Computed values

According to DFT-r2SCAN, WPtBe4 (space group F-43m) has a volume of 10 A^3/atom.